First-principles data

Within DFT (r2SCAN), the (01-12) surface of Ba7Nb2O12 (R32) is found to have an E_ad (intact H₂, r2SCAN) of -0.15 eV.
Sc₄AlN₃ (scandium aluminum nitride) (#63) was studied in DFT (r2SCAN) (remark: the magnetic order is undecided), where its largest site-resolved magnetic moment equals 0.08 Bohr magnetons, its spontaneous magnetization equals 0.05 T and its absolute DOS spin polarization at E_F equals 19 %.
Within DFT (r2SCAN), Ca₁₈OsO₁₉ (calcium osmium oxide) (#148) is found to have a density of 3.95 g/cm^3, an energy relative to competing phases of 78 meV/atom and a cohesion energy of 5.64 eV/atom.
PaCoSn intermetallic (#216) was studied in DFT (r2SCAN), where its volume per atom equals 21.3 Å³ per atom.
Within r2SCAN+rVV10, a (010) slab of SrCaHf₂O₆ (strontium calcium hafnium oxide) (#31) is found to have a surface energy per unit area of 1.65 J m⁻².
A (201) slab of Zr₂NbGe₂ (zirconium niobium germanide) (#127) was studied in DFT (r2SCAN), where its work function φ equals 4.17 eV.
Within r2SCAN+rVV10, Ag7ZnMnIn7Te12Se4 (P1) is found to have a magnetization M of 0.00 μ_B/atom.
A P atom occupying a S lattice site (P_S) in Cu₂ZnTiS₄ (copper zinc titanium sulfide) (#111) was studied in the study of a defect (r2SCAN, against HSE06's band edges), where its mid-gap defect formation energy in the most favourable chemical-potential limit equals 2.56 eV.
Within DFT (r2SCAN), cadmium germanium arsenide (#33) is found to have a magnetization M of 0.00 μ_B/atom.
Within r2SCAN+U, nickel oxalate (#14) is found to have a volume per atom of 9.8 Å³ per atom.
Within DFT (r2SCAN), the (21-30) surface of Ba6IrGa2 (P-62m) (remark: perhaps lowered by a distortion) is found to have a surface energy per unit area of 0.38 J m⁻².
Within DFT (r2SCAN), tetranickel nitride (#221) is found to have a density of 8.16 g/cm^3, an energy relative to competing phases of 90 meV/atom and a DOS at the Fermi level of 0.89 per eV per atom.
Within DFT (r2SCAN), Al₁₃O₂₀ (aluminum oxide) (#12) is found to have an E_form of -3.20 eV/atom.
Within DFT (r2SCAN), Cs2Ag (P42/mnm) is found to have a density of 2.81 g/cm^3, an energy relative to competing phases of 108 meV/atom, a cohesion energy of 1.30 eV/atom and a DOS at the Fermi level of 0.63 per eV per atom.
In the lab, LaSi (Pnma) shows a formation enthalpy of -130 kJ/mol (298 K). lanthanum monosilicide (#63) was studied in r2SCAN+rVV10, where its E_form equals -0.82 eV/atom.
Within the study of doping limits (r2SCAN, against HSE06's band edges), calcium selenide (#166) is found to have a p-type pinning energy relative to the VBM of -0.64 eV, an n-type Fermi-level pinning position below the conduction band edge of -0.66 eV and a larger of the doping-limit offsets E_C − E_lim(n) and E_lim(p) − E_V of -0.64 eV.
Within DFT (r2SCAN), Ag₁₆FeAl₇B₈O₃₂ (#1) (remark: the magnetic order is undecided) is found to have a largest site-resolved magnetic moment of 3.63 Bohr magnetons, a spontaneous magnetization of 0.08 T and an energy change from FM to the most stable non-FM ordering of 0.0 meV per magnetic atom.
Within G0W0 from r2SCAN, Rb₂MgHfS₄ (rubidium magnesium hafnium sulfide) (#13) is found to have a bandgap calculated with G0W0 of 3.69 eV.
Cs₂Ga₇Te (cesium gallium telluride) (#186) was studied in r2SCAN+rVV10, where its E_form equals -0.39 eV/atom.
A (132) slab of CaAl₃ intermetallic (#63) was studied in DFT (r2SCAN), where its work function φ equals 3.54 eV.
Within r2SCAN+rVV10, the (001) surface of CoHf2Te2 (C2/m) is found to have a surface energy per unit area of 0.22 J m⁻².
LiSr2AgTe2F2 (P-4m2) was studied in hybrid DFT (HSE06), where its volume per atom equals 22.5 Å³ per atom.
SrLaYO₄ (strontium lanthanum yttrium oxide) (#62) was studied in DFT (r2SCAN), where its computed E_g equals 3.89 eV.
A (211) slab of Y₅Ru₃ intermetallic (#130) was studied in DFT (r2SCAN) (remark: on (211), next to Ru and Y), where its r2SCAN energy of CH₄ fragments coadsorbed on neighboring sites equals -0.84 eV.
RbLi₅Mg₃V₄Si₁₆O₄₈ (#2) was studied in DFT (r2SCAN), where its density equals 2.77 g/cm^3, its energy relative to competing phases equals 20 meV/atom and its cohesion energy equals 6.03 eV/atom.
Within r2SCAN+rVV10, Ga₂P₂HCl (#31) is found to have a bulk modulus B_0 of 35 GPa.
A Be atom occupying a B lattice site (Be_B) in Na₂B₇C₂N₄H₃ (#6) was studied in r2SCAN, against HSE06's band edges, where its donor ionisation energy (E_C − E_D) equals 2.02 eV, its acceptor charge transition level referenced to the VBM equals 0.72 eV and its depth of the deepest CTL from the closest band edge equals 0.72 eV.
A (210) slab of Y₂PdPb₆ intermetallic (#225) was studied in DFT (r2SCAN) (remark: perhaps lowered by a distortion), where its surface energy per unit area equals 0.14 J m⁻².
Pt₂AuSb₂Te₄ (#164) was studied in r2SCAN+rVV10, where its E_form equals -0.28 eV/atom.
SrBi₂O₆ (strontium bismuth oxide) (#162) was studied in DFT (r2SCAN), where its E_form equals -1.49 eV/atom.
RhPt6Ge (Amm2) was studied in DFT (r2SCAN) (remark: the magnetic order is undecided), where its magnetization M equals 0.20 μ_B/atom.
Within DFT (r2SCAN), Zr₆RuSn₂ intermetallic (#189) is found to have a computed E_g of 0.00 eV.